DFT results

Crystal & Symmetry & System & Method & Walk-off of the best phase-matched direction at 1550 nm [degrees] & Birefringence at 1550 nm & Shortest phase-matched harmonic [nm] \\
\hline
NaAsP2S6 & P1, no. 1 & wavelength: 1550 & crystal optics for second-harmonic generation (r2SCAN's bands, shifted to HSE06's gap) & 14.8 & 0.651 & 509 \\